crystal & functional & remark & surface stress change [N/m] \\
\hline
⅓ H + ⅓ NC + ⅓ SiH3 on the C face of 3C-SiC(111) at +2.2% strain & GGA-PBEsol & counted from the hydrogen-terminated face & -0.637 \\
(111) C face of zinc-blende SiC strained by +3% with CN, NC and phosphorus each occupying a third of the surface sites & our DFT code (LDA) & counted from the hydrogen-terminated face & -5.20 \\
Si-face 3C-SiC(111) terminated with 2/3 ML CN and 1/3 ML Sb under −0.5% strain & GGA-PBEsol & counted from the hydrogen-terminated face & -5.28 \\
hydrogen-terminated (111) diamond surface strained by −1% & VASP (PBE) & counted from the hydrogen-terminated face & 0.000 \\
Si-terminated 3C-SiC(111) covered with 1/3 ML each of H, OLi and SiH$_3$ at −2.5% strain & GGA-PBEsol & counted from the hydrogen-terminated face & -0.168 \\
Si(111) with 1/3 ML each of Cl, H and I under −2.5% strain & GGA-PBEsol & counted from the hydrogen-terminated face & -0.221 \\
H/CN-functionalized (111) diamond (H:CN = 2:1, ε = −2.5%) & our DFT code (LDA) & counted from the hydrogen-terminated face & -0.869 \\
CH$_3$/Br-functionalized Si(111) (CH$_3$:Br = 2:1, ε = −3%) & GGA-PBEsol & counted from the hydrogen-terminated face & -0.399 \\